compound; space group; case; functional; result
Ni5Zn2Al3; P4/mmm; -; LDA; DOS near EF (about ±0.4 eV) 0.484 states/eV per atom
CdCl2-type CoCl2; R-3m; sheet, 1 layer; HSE06; largest atomic spin magnetic moment 2.690 Bohr magnetons